cubic NiAl (nickel monoaluminide) (Pm-3m, cubic), randomly distributed substitutional Ru on Ni sites, 2.8 defects per 100 lattice sites, i.e. 6% of the Ni sublattice by DFT-PBEsol -> shortest distance from Ru to the nearest Ru 2.94 Å, shortest distance from Ru to the nearest Ni 2.83 Å, shortest distance from Ru to the nearest Al 2.48 Å, shortest distance from Ni to the nearest Ni 2.81 Å, shortest distance from Ni to the nearest Al 2.43 Å, shortest distance from Al to the nearest Al 2.80 Å